Calculated properties

When a neutral Al-site vacancy (V_{Al}) (site 1 of 2) in Al₄Ga₃P₇ [R3, rhombohedral] (28-atom cell, chemical potentials of the pure elements) is calculated with r2SCAN, the formation enthalpy is 5.37 eV.
When W₃MoZr₂O₁₆ [P1, triclinic] is calculated with PBEsol, the E_f is -2.51 eV/atom.
When Ba substituting for Ti in Ti2C [Fd-3m] (12.5% Ba) is calculated with r2SCAN, the density of electronic states g(E) within roughly 0.4 eV on either side of the Fermi level is 0.633 states/eV per atom.
When a Sb dopant on a S site (Sb_{S}) (site 3 of 5) in Sn₄S₅SeTe₂ [Pm, monoclinic] (sublattice concentration 1/10) is calculated with rev-vdW-DF2, the density of electronic states g(E) within roughly 0.4 eV on either side of the Fermi level is 0.275 states/eV per atom.